1. Cs<sub>3</sub>U<sub>2</sub>Ge<sub>2</sub>O<sub>11</sub> (P2<sub>1</sub>/c): r²SCAN+U electron density of states mass 20 m_e, effective density of conduction states at 300 K 2.3e+21 per cm³, distance to the next conduction band of its spin 0.00 eV, distance to the conduction bottom of the other spin 0.01 eV, hole density of states mass 22 m_e, effective density of valence states at 300 K 2.7e+21 per cm³